{"formula": "molybdenum(III) oxide (Mo2O3)", "sg": "Pbcn, no. 60", "xc": "r²SCAN+U", "volume per atom [Å3/atom]": 11.6}
{"formula": "ScNa3O3", "sg": "C2/m, no. 12", "xc": "DFT-r2SCAN", "volume per atom [Å3/atom]": 14.9}
{"formula": "Pd3TeO6", "sg": "P-3m1, no. 164", "xc": "HSE06+D3", "volume per atom [Å3/atom]": 13.5}
{"formula": "MgSiO4H2", "sg": "Pm, no. 6", "xc": "r²SCAN+D3", "volume per atom [Å3/atom]": 7.6}
{"formula": "CuCaAs", "sg": "P6_3/mmc, no. 194", "xc": "r²SCAN+rVV10", "volume per atom [Å3/atom]": 19.6}
{"formula": "K3OsN3", "sg": "Cmcm", "xc": "r²SCAN+rVV10", "volume per atom [Å3/atom]": 21.2}
{"formula": "Ag2SrBaP2", "sg": "Pmma, no. 51", "xc": "HSEsol", "volume per atom [Å3/atom]": 24.0}
{"formula": "NiLa2N2", "sg": "I4/mmm, no. 139", "xc": "DFT-r2SCAN", "volume per atom [Å3/atom]": 17.0}